r2SCAN predicts that Ca3Cd2Sb4 (space group C2/m) has a lowest optical phonon at the zone centre (negative if imaginary) of 43.86 cm⁻¹.

PBEsol gives KAg2BiCl6 (space group R-3) a lowest optical phonon at the zone centre (negative if imaginary) of 30.59 cm⁻¹, a mean electronic relative permittivity of 3.376, a long-wavelength refractive index (mean over directions) of 1.837 and a birefringence (extraordinary less ordinary index) of -0.318.

PBEsol gives KLi2BN2 (space group I4/mmm) a lowest optical phonon at the zone centre (negative if imaginary) of 94.67 cm⁻¹, a mean electronic relative permittivity of 3.576, a mean lattice thermal conductivity at 300 K of 4.238 W/(m K), a lattice thermal conductivity across the c axis at 300 K of 4.875 W/(m K), a mean lattice thermal conductivity at 300 K with a single isotope of each element of 4.271 W/(m K) and a long-wavelength refractive index (mean over directions) of 1.891.

rVV10 gives InGa3Te3S (space group P3m1) (1.5 GPa) a lowest optical phonon at the zone centre (negative if imaginary) of 22.11 cm⁻¹.

PBEsol gives WNi4Cu (space group F-43m) a lowest optical phonon at the zone centre (negative if imaginary) of -30.19 cm⁻¹.

PET-OMat-S (machine-learned potential) gives CoAu5 (space group Cmmm) (remark: not the ground state; doubtful: it relaxed to a cell whose proportions differ from the given one's by over 8%) a lowest optical phonon at the zone centre (negative if imaginary) of 59.81 cm⁻¹.

r2SCAN gives stannite-type Cu2ZnGeS4 a lowest optical phonon at the zone centre (negative if imaginary) of 82.54 cm⁻¹.

PET-OMat-S (machine-learned potential) predicts that Nb6Cu3Ag (space group Amm2) (-2.25% biaxial strain in the (010) plane) has a lowest optical phonon at the zone centre (negative if imaginary) of 32.14 cm⁻¹.

PET-OMat-S (machine-learned potential) gives B2 RhAl (ε_biax = +2% in the (111) plane) a lowest optical phonon at the zone centre (negative if imaginary) of 239.1 cm⁻¹.

PBEsol gives In5PAs4 (space group I-4m2) (+2.4% biaxial (001) strain at constant perpendicular cell length) a lowest optical phonon at the zone centre (negative if imaginary) of 43.71 cm⁻¹.

r2SCAN gives Ga7AlN5As3 (space group P3m1) (ε_biax = -4.5% in the (0001) plane) a lowest optical phonon at the zone centre (negative if imaginary) of 41.86 cm⁻¹.

PBEsol gives Zr3In2Zn (space group P4/mmm) a lowest optical phonon at the zone centre (negative if imaginary) of 75.73 cm⁻¹, a resistivity from phonons at 300 K (in the basal plane) of 19.87 μΩ cm, a resistivity from phonons at 300 K (along c) of 89.56 μΩ cm, an electron-phonon coupling constant λ of 0.334 and an electrons' mean free path at 300 K of 7.138 nm.